## FeCu2 in Fm-3m
DFT (PBE) results
energy of formation: 0.64 eV per atom

## BaAl2ZrO6 in P4/mmm
r2SCAN meta-GGA results
mean electron mass: 0.65 electron masses